Calculations on a neutral Ni vacancy defect (Vac_Ni) in fluorite-type NiSi₂ (Ni-rich limit, 24-atom supercell) with GGA-PBEsol yield an energy of formation of 2.43 eV.